Simulation summary

## 4H-carborundum (P63mc, #186), Co dopant on a Si site, 4H polytype, charge -2, spin 3/2, on the hexagonal site of Si, about C3v symmetry, nucleus: C with 3 Si at 1.82 to 1.83 Å and 1 Co at 2.02 Å, 2.02 Å from the atom with the most spin, mean of 3 alike
DD-PBE0 on HSE06 geometries results
¹³C Fermi contact term a: 0.21 MHz
dipolar ¹³C hyperfine coupling constant T (A∥ = a_iso + 2T): 2.31 MHz
net spin within the atom's Voronoi cell: 0.071 electrons